DFT results

LDA gives SnHfS<sub>2</sub>Te<sub>2</sub> (P3m1, No. 156) a DOS within ~0.4 eV of E<sub>F</sub> of 0.267 states/eV per atom.
MS-PBEl gives SnZnCu<sub>2</sub>Se<sub>2</sub>Te<sub>2</sub> (Fmm2, No. 42) a DOS within ~0.4 eV of E<sub>F</sub> of 0.153 states/eV per atom.
PBEsol predicts that Al at the Co position (Al<sub>Co</sub>) in CoNb<sub>2</sub>Si<sub>2</sub> (C2/m, No. 12) (1-in-6 replacement) has a DOS within ~0.4 eV of E<sub>F</sub> of 0.514 states/eV per atom.
HISS predicts that H at the N position (H<sub>N</sub>) in rock-salt MnN (1-in-16 replacement) (remark: not the ground state) has a DOS within ~0.4 eV of E<sub>F</sub> of 0.135 states/eV per atom, a spin polarization around the Fermi energy of 99.86 %, a M<sub>tot</sub> per cell of 66 μB and a maximum site-projected spin moment of 4.265 μB.
HSE06 predicts that Al substituting for Mg in Ba4Mg3 (Cmmm) (1 in 12) has a DOS within ~0.4 eV of E<sub>F</sub> of 1.105 states/eV per atom.
PBEsol gives Cd substituting for Zn in Sc6ZnIn (P4/mmm) (1 in 4) a DOS within ~0.4 eV of E<sub>F</sub> of 1.384 states/eV per atom.
r²SCAN+rVV10 predicts that a neutral Ca vacancy (next to 4 Ca and 12 Ni) in Ca3LaNi8 (R3m) (36-atom cell) has a DOS within ~0.4 eV of E<sub>F</sub> of 0.783 states/eV per atom.
r2SCAN gives a neutral Pt vacancy defect (Vac<sub>Pt</sub>) in Ga<sub>3</sub>PtRu<sub>2</sub> (P4/mmm, No. 123) (24 atoms per supercell) a DOS within ~0.4 eV of E<sub>F</sub> of 0.474 states/eV per atom.
PBEsol predicts that Zr at the Nb position (Zr<sub>Nb</sub>) in beta-W-type InNb<sub>3</sub> (1-in-24 replacement) has a DOS within ~0.4 eV of E<sub>F</sub> of 1.275 states/eV per atom.
r²SCAN+SOC gives a neutral C vacancy (site 2 of 4) in Zr3Ta4C7 (P-1) (42-atom cell) a DOS within ~0.4 eV of E<sub>F</sub> of 0.238 states/eV per atom.
HSE06 gives Ga<sub>4</sub>NPAs<sub>2</sub> (Pmm2, No. 25) (remark: doubtful: the average over energy may be far from the value at the Fermi level itself, and can even change the other way) a DOS within ~0.4 eV of E<sub>F</sub> of 0.017 states/eV per atom.
HSE03 gives GaZnHf<sub>4</sub> (P4/mcc, No. 124) a DOS within ~0.4 eV of E<sub>F</sub> of 0.921 states/eV per atom.
OFR2 gives a neutral Y vacancy defect (Vac<sub>Y</sub>) in Pd<sub>9</sub>TaY<sub>2</sub> (P4/mmm, No. 123) (24 atoms per supercell) a DOS within ~0.4 eV of E<sub>F</sub> of 0.552 states/eV per atom.
HISS predicts that Se at the F position (Se<sub>F</sub>) in AuSrF<sub>4</sub> (I4/mcm, No. 140) (1-in-16 replacement) has a DOS within ~0.4 eV of E<sub>F</sub> of 0.304 states/eV per atom.
r²SCAN+rVV10 gives ZnCu<sub>2</sub>Pd<sub>9</sub> (P4/mmm, No. 123) a DOS within ~0.4 eV of E<sub>F</sub> of 0.846 states/eV per atom.
r²SCAN+SOC predicts that Ba substituting for La in MgLaRhGe2 (I-4m2) (1 in 5) has a DOS within ~0.4 eV of E<sub>F</sub> of 0.540 states/eV per atom.